First-principles data

At the DFT-PBEsol level, the (101) face of Ru4RhAl5 (P4/m, No. 83) (10.8 Å film) shows an E_vac − E_F of 4.35 eV.